Calculated properties

At the r2SCAN+rVV10 level, adsorbed CO on β-Si3N4(0001) terminated with 6.0 Cl plus 6.0 NH per nm² (undissociated, 0.67 molecules/nm²) shows a shortest nonbonded distance from adsorbate C to surface Cl of 3.44 Å and a largest change in C-O bond length on adsorption of 0.000 Å.

At the r2SCAN+rVV10 level, pyridine adsorbed on Cu(100), with half a layer of Cl in fourfold hollows (c(2×2)) (undissociated, 0.99 molecules/nm²) shows a shortest nonbonded distance from adsorbate C to surface Cl of 3.37 Å.